| crystal | symmetry | system | theory | remark | result |
|---|---|---|---|---|---|
| Bi<sub>4</sub>V<sub>2</sub>W<sub>2</sub>O<sub>17</sub> (bismuth vanadium tungsten oxide) | P1 | - | r2SCAN+U | - | computed band gap 2.82 eV |
| Ni3Rh2AgGa4Bi | P4/nmm | - | r²SCAN | - | theoretical density 10.16 g/cm^3; signed distance to the hull of all other phases (positive above) 93 meV/atom; cohesive energy E<sub>c</sub> 4.10 eV atom⁻¹; DOS(E<sub>F</sub>) 0.43 per eV per atom |
| ZnSeO<sub>3</sub> | Pnma | N<sub>O</sub> | the study of a defect in HSE06 (with r2SCAN's lattice and size correction) | - | HSE06 donor charge transition level below the conduction band minimum 4.19 eV; defect acceptor charge transition level (CTL) relative to E<sub>V</sub> from the HSE06 hybrid functional 1.87 eV; HSE06 trap depth of the deepest defect level, relative to the nearest band edge 1.87 eV |
| intermetallic Ti<sub>7</sub>RuRh<sub>5</sub>Hg<sub>2</sub> | I4mm | - | r²SCAN | the magnetic order is undecided | net magnetic moment μ 0.05 μB per atom |
| Zr<sub>3</sub>Pb<sub>2</sub>C<sub>2</sub> (zirconium lead carbide) | P-3m1 | - | r²SCAN | - | B<sub>0</sub> 89 GPa |
| BaBe<sub>3</sub>O<sub>4</sub> (barium beryllium oxide) | P-62c | - | HSE06 | - | computed band gap 5.88 eV |
| As<sub>23</sub>Te<sub>2</sub>S<sub>24</sub>Br<sub>23</sub> | P1 | (20-1) surface plane | r2SCAN+rVV10 | - | surface energy σ 0.22 J/m2 |
| Zr4Al2N | Pmma | - | PBEsol | - | average volume per atom 18.4 Å3/atom |
| ilmenite-type ZnSiO3 | R-3 | Zn vacancy | r2SCAN, against HSE06's band edges | - | distance of the deepest charge transition level from the closer band edge 1.62 eV |
| Zr<sub>2</sub>FeNiSb<sub>2</sub> (zirconium iron nickel antimonide) | I-42d | - | r2SCAN+rVV10 | - | B<sub>0</sub> 145 GPa |
| intermetallic Pd<sub>6</sub>Au<sub>3</sub>In | R-3m | (0001) surface plane | the study of adsorption in BEEF-vdW (on RPBE's structures) | - | standard deviation of the oxygen adsorption energy over the BEEF-vdW ensemble 0.24 eV; BEEF-vdW uncertainty in the adsorption energy of OH 0.21 eV; σ<sub>BEEF</sub>-vdW(ΔE<sub>ads</sub>(O) − ΔE<sub>ads</sub>(OH)) 0.13 eV |
| SrHf8C2N8 | Cmcm | - | r²SCAN | - | theoretical density 11.42 g/cm^3; signed distance to the hull of all other phases (positive above) 9 meV/atom; cohesive energy E<sub>c</sub> 7.34 eV atom⁻¹; DOS(E<sub>F</sub>) 0.12 per eV per atom |
| InAlSe<sub>2</sub> (indium aluminum selenide) | C2/c | - | r2SCAN+rVV10 | - | theoretical density 4.75 g/cm^3; signed distance to the hull of all other phases (positive above) 42 meV/atom; cohesive energy E<sub>c</sub> 3.74 eV atom⁻¹ |
| Ba<sub>2</sub>CaB<sub>2</sub>N<sub>4</sub> | R-3m | - | HSE06 | - | computed band gap 3.30 eV |
| BaSi<sub>2</sub>S<sub>5</sub> | I-42m | - | HSE06 | - | computed band gap 4.23 eV |
| Ag<sub>3</sub>In<sub>4</sub>O<sub>8</sub> (silver indium oxide) | R-3m | - | r²SCAN | the magnetic order is undecided | max. atomic moment 0.12 μ_B; saturation magnetic polarisation J<sub>s</sub> 0.04 T; magnitude of the spin polarization at the Fermi level 38 %; min(E<sub>non</sub>-FM) − E<sub>FM</sub> 2 meV per magnetic atom |
| Sr2InTaO6 | P21/c | - | r²SCAN | - | ΔH<sub>f</sub> -2.98 eV atom⁻¹ |
| Ga<sub>2</sub>WN<sub>4</sub> (gallium tungsten nitride) | I-4 | - | r2SCAN+rVV10 | - | net magnetic moment μ 0.00 μB per atom |
| CsCuThTe<sub>3</sub> (cesium copper thorium telluride) | Cmcm | - | r²SCAN | - | shear modulus 13 GPa; Young's modulus E 32 GPa |
| Cs<sub>3</sub>SbSe<sub>4</sub> | Pnma | - | r²SCAN | - | r2SCAN-calculated ε<sub>inf</sub> 4.24 |
| MgAu<sub>2</sub>SiS<sub>4</sub> | I-42m | - | r2SCAN+rVV10 | - | computed band gap 0.97 eV |
| Cu<sub>2</sub>MgTiO<sub>4</sub> (copper magnesium titanium oxide) | C2/m | - | r²SCAN | - | average volume per atom 11.3 Å3/atom |
| KNbTe<sub>2</sub> (potassium niobium telluride) | P6<sub>3</sub>/mmc | - | optB86b-vdW | - | average volume per atom 27.8 Å3/atom |
| Ni<sub>3</sub>Sb (nickel antimonide) | I4/mmm | - | r²SCAN | - | theoretical density 9.82 g/cm^3; signed distance to the hull of all other phases (positive above) 20 meV/atom; cohesive energy E<sub>c</sub> 4.23 eV atom⁻¹; DOS(E<sub>F</sub>) 0.36 per eV per atom |